amorphous oxide with a metal composition of In:Ga:Zn = 1:1:4, O atom (bonded to 2 In and 2 Zn; 3.31 Å from the defect) at an O vacancy (charge +2; the missing O was bonded to 2 In and 2 Zn; nearest metals Zn at 2.2 Å, Zn at 2.2 Å, Ga at 2.7 Å, In at 2.8 Å and In at 2.9 Å) by LAK on r²SCAN geometries (remark: such values missed their lab check; a learned potential made the glass) → C_Q(¹⁷O) 2.16 MHz
amorphous InGaO_x (In/Ga = 1/2), O atom (bonded to 2 In and 1 Ga; 2.36 Å from the defect) at an O vacancy with one H 2.7 Å away (charge -1; as H on metal; the missing O was bonded to 1 In and 2 Ga; the metals nearest to the vacant site are Ga at 0.8 Å, In at 2.3 Å, Ga at 2.8 Å, Ga at 3.2 Å and Ga at 3.5 Å) by DFT (r2SCAN) (remark: such values missed their lab check; a learned potential made the glass; metals trap two of the electrons, and in HSE06 such forms are almost never as stable as charge +1) → C_Q(¹⁷O) 3.74 MHz, electric-field-gradient (EFG) asymmetry η 0.81
amorphous In-Zn oxide (In:Zn = 1:2), O atom (bonded to 2 In and 2 Zn; 3.80 Å from the defect) at interstitial H (charge -1; as a hydroxyl; nearest metals Zn at 2.2 Å, Zn at 2.4 Å, Zn at 2.5 Å, In at 2.7 Å and In at 2.7 Å) by HSE06 on r²SCAN geometries (remark: such values missed their lab check; a learned potential made the glass; metals trap two of the electrons, and in HSE06 such forms are almost never as stable as charge +1; includes a lasting rearrangement of the glass) → C_Q(¹⁷O) 1.48 MHz
amorphous In<sub>2</sub>O<sub>3</sub>, O atom (bonded to 3 In; 2.79 Å from the defect) at interstitial H (charge +1; as a hydroxyl; nearest metals In at 2.5 Å, In at 2.6 Å, In at 2.7 Å, In at 2.8 Å and In at 3.0 Å) by DFT (r2SCAN) (remark: such values missed their lab check; a learned potential made the glass) → C_Q(¹⁷O) 4.64 MHz, electric-field-gradient (EFG) asymmetry η 0.17